Simulation summary

* Ta2WMoC4 (P3m1), Hf substituting for Ta (site 1 of 2), 1 in 8: vdW-DF3-opt2 (remark: doubtful: it includes the strain energy of another functional's geometry) substitution energy 0.49 eV
* GeBi4Te7 (P-3m1), Cl substituting for Te (site 2 of 4), 1 in 21: r2SCAN (remark: doubtful: it includes the strain energy of another functional's geometry) substitution energy -0.29 eV
* Pd4GeSi3 (Pm), Sn substituting for Si (site 3 of 3), 1 in 12: PET-OMat-S (machine-learned potential) substitution energy 0.19 eV
* L10 VRh, Ni incorporated on the Rh sublattice (Ni_Rh), 1 of 16 replaced: LDA (remark: doubtful: it includes the strain energy of another functional's geometry) substitution energy 0.33 eV